Calculated properties

Task: estimate the r2SCAN+rVV10 result for polar orthorhombic (Pca21) ZrO2 with Al on 6.25% of the cation sites and compensating vacancies on 1.56% of the O sites ((001) film at +2% biaxial strain, one quasi-random Zr30Al2O63 cell, single domain, axis 1 the long one and 3 along the polarization as counted from fluorite) (remark: not checked against measurements; the polar phase is strongly distorted).
Answer: elastic stiffness coefficient c44 (Voigt notation) 68 GPa, elastic stiffness coefficient c55 (Voigt notation) 33 GPa and elastic stiffness coefficient c66 (Voigt notation) 70 GPa

Q: What does LDA give for polar orthorhombic Hf0.5Zr0.5O2 (space group Pca2_1) with 3.12% of the cations replaced by Gd and 3.12% by Ta (stress-free, one quasi-random Hf15Zr15GdTaO64 cell, single domain, axis 1 the long one and 3 along the polarization as counted from fluorite) (remark: not checked against measurements)?
A: The elastic stiffness coefficient c44 (Voigt notation) is 90 GPa, the elastic stiffness coefficient c55 (Voigt notation) is 96 GPa and the elastic stiffness coefficient c66 (Voigt notation) is 135 GPa.

Task: estimate the PBEsol result for O-deficient orthorhombic Pca2_1 Hf0.5Zr0.5O2 with uncompensated vacancies on 1.56% of the O sites ((001) film at +2% biaxial strain, one quasi-random Hf16Zr16O63 cell, single domain, axis 1 the long one and 3 along the polarization as counted from fluorite) (remark: not checked against measurements).
Answer: elastic stiffness coefficient c44 (Voigt notation) 82 GPa, elastic stiffness coefficient c55 (Voigt notation) 72 GPa and elastic stiffness coefficient c66 (Voigt notation) 106 GPa

Task: estimate the r²SCAN result for polar orthorhombic ZrO2 (space group Pca2_1) with 12.5% of the cations replaced by Y and 12.5% by Ta (stress-free, one quasi-random Zr24Y4Ta4O64 cell, single domain, axis 1 the long one and 3 along the polarization as counted from fluorite) (remark: not checked against measurements).
Answer: elastic stiffness coefficient c44 (Voigt notation) 81 GPa, elastic stiffness coefficient c55 (Voigt notation) 72 GPa and elastic stiffness coefficient c66 (Voigt notation) 113 GPa

Q: What does HSE06 give for polar orthorhombic (Pca21) Hf0.5Zr0.5O2 with Nb on 12.5% of the cation sites and N on 6.25% of the anion sites (stress-free, one quasi-random Hf14Zr14Nb4O60N4 cell, single domain, axis 1 the long one and 3 along the polarization as counted from fluorite) (remark: not checked against measurements)?
A: The elastic stiffness coefficient c44 (Voigt notation) is 93 GPa, the elastic stiffness coefficient c55 (Voigt notation) is 85 GPa and the elastic stiffness coefficient c66 (Voigt notation) is 124 GPa.

Q: What does HSE06 give for Pca2₁ HfO2 with 3.12% Pb on cation sites, compensated by vacancies on 1.56% of O sites (stress-free, one quasi-random Hf31PbO63 cell, single domain, axis 1 the long one and 3 along the polarization as counted from fluorite) (remark: not checked against measurements)?
A: The elastic stiffness coefficient c44 (Voigt notation) is 95 GPa, the elastic stiffness coefficient c55 (Voigt notation) is 85 GPa and the elastic stiffness coefficient c66 (Voigt notation) is 123 GPa.

Task: estimate the r2SCAN+rVV10 result for Si-doped polar orthorhombic (Pca2_1) ZrO2 with Si on 3.12% of the cation sites and uncompensated vacancies on 1.56% of the O sites (stress-free, one quasi-random Zr31SiO63 cell, single domain, axis 1 the long one and 3 along the polarization as counted from fluorite) (remark: not checked against measurements).
Answer: elastic stiffness coefficient c44 (Voigt notation) 79 GPa, elastic stiffness coefficient c55 (Voigt notation) 80 GPa and elastic stiffness coefficient c66 (Voigt notation) 109 GPa

Task: estimate the PBEsol result for Pca2₁ HfO2 with 3.12% Be on cation sites, compensated by vacancies on 1.56% of O sites ((001) film at 0% biaxial strain, one quasi-random Hf31BeO63 cell, single domain, axis 1 the long one and 3 along the polarization as counted from fluorite) (remark: not checked against measurements).
Answer: elastic stiffness coefficient c44 (Voigt notation) 85 GPa, elastic stiffness coefficient c55 (Voigt notation) 81 GPa and elastic stiffness coefficient c66 (Voigt notation) 121 GPa